Calculated properties

When SiH<sub>2</sub>I<sub>2</sub>* → SiHI<sub>2</sub>* + H* on the Si-terminated Mo<sub>3</sub>Si(110) surface is calculated with harmonic transition-state theory on optB88-vdW//rev-vdW-DF2 (remark: the same calculation in rev-vdW-DF2 missed its lab check on barriers; it probably has a faster way to split), the log10 k<sub>fwd</sub> (s⁻¹) at 200 °C is 12.4, the log10 k<sub>fwd</sub> (s⁻¹) at 300 °C is 12.6, the log10 k<sub>fwd</sub> (s⁻¹) at 400 °C is 12.7, the 300 °C reverse rate constant per site at unit coverages, log10(k/s⁻¹) is 10.3 and the log10 γ at 300 °C, γ = reaction probability per gas-surface collision is 0.0.
When a Zn atom (bonded to 4 O at 1.93 to 2.02 Å) in a-In–Ga–Zn–O with cation ratio In:Ga:Zn = 4:2:3 (non-defective cell, melt-quench realization 6) is calculated with r2SCAN meta-GGA (remark: such values missed their lab check; a learned potential made the glass; the sign means little, as η is near 1), the ⁶⁷Zn quadrupole coupling C_Q (eQV_zz/h) is -13.9 MHz and the EFG asymmetry parameter η is 0.95.
We ran HISS on one N atom replacing one O atom in a-InGaZnO<sub>4</sub> cooled at a rate of 3 K ps⁻¹ (O site, original bond lengths Ga–O 1.88 Å, Zn–O 2.02 and 2.10 Å, In–O 2.29 Å, E<sub>F</sub> at the CBM, referenced to ½N<sub>2</sub> and ½O<sub>2</sub>) (remark: a learned potential made the glass; not checked against measurements, and a related check on crystals missed; a single hole may be bound too weakly; one site in one model) and found that its formation energy in charge state 0 is 4.68 eV.
When a C atom (bonded to H and 2 C, and to Ni of the surface; one of 2 alike) of intact adsorbed MgCp2 on clean NiSi(010) (Pnma setting, b the shortest axis) (adsorbate coverage of 0.89 per nm²) is calculated with RPBE ΔSCF on r2SCAN+rVV10 geometries (remark: not checked against measurements; the thin slab distorts; the surface is metastable, as it has a lower form; partly dissociated, with a bond stretched by over 18%; at best metastable, as a reacted form is lower), the core-level C 1s binding-energy shift (relative to C bonded to H, 2 C and Mg in gaseous MgCp2, after adding the adsorbate-free surface's work function) is -1.15 eV.
When Si on C's site near the interface of SiO2 on the polar faces of 4H-SiC (0.4 Å into the 4H-SiC from interface 2, the C face, (000-1), of 4H-SiC against SiO2, at a site bonded to 4 Si) is calculated with HSE06 hybrid DFT (remark: one site in one model; this method missed its lab check), the spacing of the (q/q−1) and (q+1/q) charge transition levels, U_eff = ε(q/q−1) − ε(q+1/q), at q = 0 is 4.33 eV.
When Br on O's site in hexagonal La2O3 in P-3m1 (on the 1a site with 6 La + 6 O neighbours at a mean 2.94 Å) is calculated with HSE06 hybrid DFT (remark: a further charge may be stable; this method missed its lab check), the minimum stable charge q<sub>min</sub> is 0.00 e.
When polar orthorhombic (Pca21) HfO2 with Cr on 18.8% of the cation sites and compensating vacancies on 4.69% of the O sites (stress-free, one quasi-random Hf26Cr6O61 cell) is calculated with GGA-PBEsol (remark: not checked against measurements), the unit-cell dimension a is 5.169 Å, the lattice constant b is 5.002 Å and the lattice constant c is 5.022 Å.
We ran r2SCAN meta-GGA on an O atom (neighbours Ga at 1.86 Å (which has 4 O), Ga at 1.99 Å (4 O), Zn at 2.00 Å (4 O), In at 2.38 Å (5 O); 2.38 Å from the defect) at an O vacancy holding one H (charge +1; as H on metal; the missing O was bonded to 2 In and 1 Ga; nearest metals Ga at 1.8 Å, In at 2.1 Å, In at 2.2 Å, Ga at 3.1 Å and Ga at 3.2 Å) in amorphous In-Ga-Zn oxide (In:Ga:Zn = 1:3:2) (remark: such values missed their lab check; a learned potential made the glass) and found that its oxygen-17 quadrupolar coupling C_Q is -2.95 MHz and its EFG asymmetry parameter η is 0.54.
When a La–vacancy defect pair (La<sub>Hf</sub>–Vac<sub>O</sub>) in m-HfO<sub>2</sub> (charge -2, spin 1/2, on the O site with 3 Hf at a mean 2.08 Å, about C1 symmetry, nucleus: Hf with 6 O at 2.03 to 2.31 Å, 3.24 Å from the atom with the most spin) is calculated with PBEsol on HSE06 geometries, the atomic spin population (Voronoi partitioning) is 0.043 electrons.
We ran HSE06-D3//r2SCAN+rVV10 on iPrOH adsorbed on a free monolayer of MoS2, with one top S in 16 missing (coverage 0.72 per nm², intact) (remark: not checked against measurements) and found that its adsorbate binding energy E<sub>b</sub> (more negative = stronger binding) is -0.49 eV.
We ran LAK on r2SCAN geometries on an O atom (bonded to 4 Zn; 3.54 Å from the defect) at an O vacancy (charge +2; the missing O was bonded to 2 In and 2 Zn; nearest metals Zn at 1.9 Å, In at 2.2 Å, In at 2.3 Å, Zn at 2.5 Å and In at 3.6 Å) in a-In–Ga–Zn–O with cation ratio In:Ga:Zn = 3:1:2 (remark: such values missed their lab check; a learned potential made the glass) and found that its oxygen-17 quadrupolar coupling C_Q is -3.05 MHz.
When the etch step (*O)3GeF + H2O(g) → (*O)2GeF(OH) + *OH (H2O breaking the Ge-O back bond; Ge in place of the reacting Si atom) on α-cristobalite SiO<sub>2</sub>(101) surface with 4.9 single silanols/nm² (simulation box with 1.63 nm² in-plane area) is calculated with rev-vdW-DF2//r2SCAN+rVV10 (remark: not checked against measurements), the adsorption energy of the pre-reaction complex (negative if exothermic) is -0.66 eV, the relative energy of the product (separated reactants = 0) is -0.03 eV and the reaction energy at the most favourable site found (product relative to separated reactants) is -0.21 eV.
When the etch step Br2(g) → Br (near the surface, with no covalent bond to it) + Br (on its neighbour Si), with none of the surface's bonds parted, where Br isn't free, but shares its unpaired electron with Br, 2.9 Å away (the first reaction of Br2 near the Si-Si back bond of (*Si)2(*SiBr)SiBr) on Br-terminated Si(100)-(2×1), one Br per dimer atom (periodic surface cell, 1.18 nm² in area) is calculated with rev-vdW-DF2//r2SCAN+rVV10 (remark: not checked against measurements; a structure isn't fully relaxed), the energy of reaction, separated reactants to product is 1.18 eV.
We ran HSE06 (relaxed in HSE06) on one N atom replacing one O atom in amorphous In-Zn oxide (In:Zn atomic ratio 1:5) (on a fourfold-coordinated O site with Zn (2.00, 2.11 Å) and In (2.15, 2.21 Å) neighbors in the defect-free host) (remark: a learned potential made the glass; not checked against measurements, and a related check on crystals missed; one site in one model) and found that its correlation energy U is -0.25 eV.
When a tetragonal BaTiO<sub>3</sub>(001) film (space group P4mm) between two short-circuited SrO-terminated SrRuO<sub>3</sub>(001) electrodes (thickness 17 cation planes, terminated by TiO<sub>2</sub>, in-plane biaxial strain -2%, SrRuO<sub>3</sub> in the cubic perovskite structure strained to match the ferroelectric, abrupt junctions, single-domain state) is calculated with spin-polarized r2SCAN+rVV10 on geometries relaxed without spin (remark: the same calculation in HSE06 missed its lab check; sensitive to spin; a band edge is near the Fermi level in r2SCAN+rVV10, so carriers may spill into the film), the E<sub>C</sub> − E<sub>F</sub> at the interface that the polarisation points away from is 1.16 eV, the electron Schottky barrier height with polarization pointing toward the interface is 0.06 eV, the E<sub>F</sub> − E<sub>V</sub> at the interface that the polarisation points away from is 1.11 eV and the hole barrier Φ<sub>h</sub> at the interface with positive bound polarization charge is 2.20 eV.
We ran ωB97M-V//ωB97X-D3(BJ) on gaseous AlMeEt (name: ethyl(methyl)aluminium) and found that its ΔE<sub>relax</sub> (cation, neutral geometry → cation geometry) is -0.86 eV and its anion relaxation energy (E<sub>relaxed</sub> − E<sub>neutral</sub> geometry) is -0.25 eV.